Calculated properties

Task: estimate the r2SCAN result for the (0001) face of hexagonal MoN₂ (space group P6₃/mmc) (top layer N, then Mo).
Answer: E_surf 2.13 J/m²